Computed values

At the r2SCAN meta-GGA level, KAsOF4 [P21/c] shows a mh* along a of 9.2 m₀ and a hole effective mass along [010] of 11 m₀. According to r2SCAN+rVV10, InSnBr3 [R-3] has an effective hole mass parallel to the ab plane of 4.1 m₀ and a c-axis hole effective mass of 2.1 m₀. According to r2SCAN meta-GGA, CoRhTiSe4 [Cm] has a hole effective mass mh* at 15° from the (001) normal of 0.46 m₀, a hole effective mass along [010] of 1.2 m₀ and a hole mass 15° off the a-axis of 2.4 m₀. At the r2SCAN+rVV10 level, C4H5FO2 [P21/c] shows a hole mass 10° off the bc-plane normal of 5.5 m₀, a hole effective mass along [010] of 6.8 m₀ and a hole effective mass at 10° from the c axis of 15 m₀. At the r2SCAN meta-GGA level, Ca2LaPaN4 [P2/m] shows a c-axis hole effective mass of 1.5 m₀, a hole effective mass along [010] of 5.9 m₀ and a mh* (⊥ bc plane) of 9.0 m₀. At the r2SCAN+rVV10 level, CsNpSeS [P-3m1] shows an effective hole mass parallel to the ab plane of 0.53 m₀. At the r2SCAN meta-GGA level, ZnTe2O5 [Pbcn] shows a c-axis hole effective mass of 0.35 m₀, a hole effective mass along [010] of 1.1 m₀ and a mh* along a of 1.4 m₀. According to r2SCAN+U, V4O3F9 [P1] has a mh* at 4° from [1−10] of 2.1 m₀ and a mh* at 6° from [110] of 19 m₀. At the r2SCAN meta-GGA level, MgP3O9 [Cc] shows a hole mass 13° off the a-axis of 17 m₀, a hole effective mass mh* at 13° from the (001) normal of 34 m₀ and a hole effective mass along [010] of 44 m₀. According to r2SCAN+rVV10, C12H10BrN3O2S [P-1] has a mh* at 16° from [1−1−1] of 1.7 m₀, a mh* at 21° from [111] of 6.5 m₀ and a mh* at 21° from [01−1] of 32 m₀. At the r2SCAN meta-GGA level, ZnSn2F6 [P21/c] shows a hole effective mass mh* at 5° from the (001) normal of 1.1 m₀, a hole effective mass along [010] of 4.1 m₀ and a hole mass 5° off the a-axis of 8.5 m₀. According to r2SCAN meta-GGA, La2SeF4 [R-3m] has an effective hole mass parallel to the ab plane of 1.0 m₀.